Q: What does r2SCAN meta-GGA give for the 119Sn Mössbauer spectrum of YPt2Sn [P63/mmc]?
A: The Sn Mössbauer isomer shift with respect to CaSnO₃ or SnO₂ is 1.49 mm/s, the Mössbauer quadrupole splitting of tin is -1.39 mm/s, the EFG tensor eigenvalue V_zz for Sn is 16.8 ×10²¹ V/m² and the EFG asymmetry (Sn) is 0.00.

Task: estimate the r²SCAN shifted to the HSE06 gap result for Pb₄MgTiNb₂O₁₂ [Pmm2].
Answer: refractive index in the long-wavelength limit 2.38, electronic dielectric constant 5.66, RI at 589 nm 2.47, long-wavelength Δn 0.054, birefringence at 589 nm 0.065 and ν_d 21